At the r2SCANh level, K3Nb3O6(BO3)2 (P31m) shows a theoretical band-gap energy of 3.82 eV.